Simulation summary

ωB97M-V/C-PCM//B3LYP-D4 run on aqueous HF/acetic acid etch step that breaks the Si-O bond of the SiO₂ model cluster Si(OH)₃-OSi(OH)₃, 3 more waters included explicitly, 1 mol dm⁻³ etchant with its components already associated, proceeds associatively (remark: this method missed its lab check) finished: G_rel of the reactant complex (RC) at 25 °C, with the infinitely separated reactants set to zero = 13.8 kJ/mol, Gibbs free energy of the first transition state (Si-F bond formation) relative to the separated reactants at 25 °C = 58.4 kJ/mol, Gibbs free energy of the first intermediate (adduct) relative to the separated reactants at 25 °C = 34.2 kJ/mol, free energy of the hydrogen-transfer transition state TS2 with respect to the isolated reactants at 25 °C = 37.6 kJ/mol, second-intermediate free energy referenced to the free reactants (adduct, 25 °C) = 30.7 kJ/mol, ΔG(TS3, Si–O cleavage) vs. separated reactants at 25 °C = 42.9 kJ/mol